ωB97M-V//PBE0-D3(BJ) run on gaseous Ni(MeCp)(allyl) finished: spin multiplicity of the ground state = 1
ωB97M-V/C-PCM//B3LYP-D4 run on reaction of the OH⁻ anion with Ga(OH)2(H2O)–OGa(OH)2(H2O) (model compound for Ga2O3) that cleaves the Ga–O linkage in water, extra explicit H2O: 3, etchant: 1 mol/L, reaction type: hydrolysis (remark: this method missed its lab check; the change with temperature is unreliable; the metal has fewer neighbors than in many solids, so may react far more easily than its film; the metal may hold too few waters; ωB97M-V's barriers on metals are below measured ones; forms with a further bridge, which can be much lower, were left out) finished: log10(k_Eyring/s⁻¹) per bond at 80 °C with 1 mol/L etchant = 9.0
DD-r²SCAN run on monoclinic HfO2, V(O), at the O site with 4 Hf neighbors (average distance 2.20 Å), spin moment 0 μB in the 0 charge state and 1 μB in the -1 charge state finished: mass-weighted structural difference ΔQ = (Σ mi ΔR_i²)^½ between charge states 0 and -1 = 2.34 amu^½ Å, largest atomic displacement between the 0 and -1 charge states = 0.10 Å
HSE06 ΔSCF on r²SCAN geometries run on amorphous InGaZnO4 (cooled at 270 K/ps), Zn atom (neighbours O at 1.92, 1.95 and 1.97 Å; H at 1.71 Å; nearest metal In at 2.90 Å; 1.71 Å from the defect) at interstitial H (charge -1; as H on metal; nearest metals Zn at 1.7 Å, In at 1.9 Å, Ga at 2.9 Å, In at 3.1 Å and Ga at 3.5 Å) (remark: not checked against measurements; a learned potential made the glass; usually not the lowest form at this charge; includes a lasting rearrangement of the glass; without the cell's charged background, about 0.2 eV higher per unit of positive charge) finished: ΔBE(Zn 2p) relative to the Zn mean in the defect-free film = -0.39 eV
transition-state theory on HSE06-D3(BJ)//r²SCAN+rVV10 run on product surface of O-H* + MoOCl4 → O-MoOCl3* + HCl on methylated amorphous SiO2 (a model for SiOCH with 2.8 Si-CH3 and 1.4 OH per square nanometer), reaction MoOCl3* + H2 → MoHCl3(OH)*, 1.45 nm² surface unit cell, gas-phase pressure of 10 Pa (remark: not checked against measurements; one patch of a glass that a learned potential made; the reference surface relaxed to a lower form; the slab may have a lower form; with estimated vibrations) finished: decadic logarithm of the rate coefficient in s⁻¹ for reaction out of the adsorbed state at 250 °C = -10.5
LAK on r²SCAN geometries run on In-Ga-Zn oxide (amorphous, 3:1:2 metal atomic ratio), metal atom (of those within 4 Å) whose 1s level changes most at an O vacancy (charge +2) (remark: such values missed their lab check, which had only other elements; a learned potential made the glass; some sites include a lasting rearrangement of the glass) finished: average magnitude of C_Q = e²qQ/h for ¹¹⁵In over 12 sites where the species is In = 288 MHz, ¹¹⁵In C_Q magnitude (min. of 12 In sites) = 163 MHz, unsigned quadrupolar coupling C_Q of the ¹¹⁵In nucleus, greatest value among 12 sites where the species is In = 402 MHz, 1σ variation over 12 In sites in the unsigned ¹¹⁵In NMR quadrupolar coupling C_Q = 79 MHz, ¹¹⁵In C_Q magnitude (mean of the 4 sites with 4 O neighbors) = 266 MHz, ¹¹⁵In C_Q magnitude (mean of the 8 sites with 5 O neighbors) = 298 MHz
RPBE ΔSCF on r²SCAN+rVV10 geometries run on Ru(0001) fully covered with fcc-site H, surface Ru atom (bonded to 2 H and 9 Ru, and to O of the adsorbate; level with the adsorbate-free surface's top heavy atom; one of 2 alike) beside intact adsorbed O3, adsorption density 0.99 nm⁻² (remark: at best metastable, as a reacted form is lower; a bond of the surface opens) finished: Ru 3d5/2 BE (vs. EF, one-point calibration to experiment) = 279.84 eV, Ru 3d5/2 relative binding energy (substrate line set to zero) = -0.15 eV
r²SCAN+rVV10//rev-vdW-DF2 run on the reaction Al(iPr-amd)(C2H5)* → Al(iPr-amd)* + C2H5* on Al/Co-terminated CoAl(110), iPr-amd: N,N'-diisopropylacetamidinate (remark: this method puts whole depositions too far uphill; the slab's lower magnetic state isn't used) finished: energy of reaction with all species adsorbed separately = -0.64 eV
B3LYP-D4/C-PCM with no outer waters run on aqueous [Ni(H3SiO4)2(H2O)4], octahedral, triplet, ligand bound by 1 O and 1 OH, protonated at O ×5 and coordinated O; ligand, in any protonation state: silicate finished: Ni–O(ligand) distance = 2.031 Å, bond length from Ni to the ligand's OH = 2.133 Å, d_min(Ni–OH2) = 2.093 Å, longest Ni–O(H2O) bond = 2.115 Å
r²SCAN run on ZrSi2 (space group Cmcm), V_Zr–H complex (remark: not checked against measurements; it has a very soft mode at the vacancy, so its vibrations are rough) finished: log10 of the vacancy-to-host-atom ratio at which half of the hydrogen is trapped at 100 °C = -7.3, log10 of the vacancy-to-host-atom ratio at which half of the hydrogen is trapped at 400 °C = -4.3, log10 of the vacancy-to-host-atom ratio at which half of the hydrogen is trapped at 800 °C = -2.8
PBEsol (partly with r²SCAN force constants) + T-matrix and Boltzmann transport run on diamond cubic Si (space group Fd-3m), Ga on Si's site, charge -1, no free-carrier scattering, 1e20 defects/cm³ (remark: the same calculation in r2SCAN missed its lab check on dopants that give free carriers) finished: average rate of phonon scattering by defects at 1 THz from bond-stiffness changes alone = 0.011 ns⁻¹, average rate of phonon scattering by defects at 1.5 THz from bond-stiffness changes alone = 0.056 ns⁻¹, average rate of phonon scattering by defects at 2 THz from bond-stiffness changes alone = 0.21 ns⁻¹, average rate of phonon scattering by defects at 3 THz from bond-stiffness changes alone = 8.2 ns⁻¹, average rate of phonon scattering by defects at 4 THz from bond-stiffness changes alone = 40 ns⁻¹, average rate of phonon scattering by defects at 6 THz from bond-stiffness changes alone = 27 ns⁻¹
r²SCAN ΔSCF on r²SCAN+rVV10 geometries run on uncovered (110) face of molybdenum, surface Mo atom (bonded to 10 Mo, and to O of the adsorbate; 0.1 Å above the adsorbate-free surface's top heavy atom; one of 2 alike) beside intact adsorbed iPrOH, adsorption density 0.89 nm⁻² finished: Mo 3d5/2 BE (vs. EF, one-point calibration to experiment) = 227.81 eV, Mo 3d5/2 relative binding energy (substrate line set to zero) = -0.09 eV, initial-state contribution to the substrate-referenced molybdenum 3d5/2 binding-energy shift = 0.05 eV, final-state (screening) contribution to the Mo 3d5/2 binding energy shift from the substrate line = -0.14 eV